Computed values

formula, symmetry, theory, total magnetic moment per atom [μ_B/atom]
CrF6Fe, P21/c, HSE06, 0.00
sodium triborate (NaB3O5), P21, r2SCAN+rVV10, 0.00
L21 Ag2InY, -, PBE, 0.00
AlCo3Mn4, Im-3m, r²SCAN, 2.02
Cs2NiF4, I4/mmm, r²SCAN, 0.00
MgNiZn2, Fm-3m, r²SCAN, 0.00
K2CdSnTe4, I-42m, r2SCAN+rVV10, 0.00
(C2H4O)(Br2), Cmcm, r2SCAN+D4, 0.00
AgCeSi, P63mc, r²SCAN, 0.34
Cl2ISb, P-1, r2SCAN+rVV10, 0.00
Mg2PN3, Cmc21, HSE06, 0.00
Cu2GdLuSe4, Pc, r2SCAN+rVV10, 0.00
sulvanite-type Cu3NbTe4, -, HSE06, 0.00
BeNi4Si, Pmn21, r²SCAN, 0.00
C2LuO6Tl, P321, PBE0, 0.00
La4Co2O9, P2, r2SCAN+U, 0.00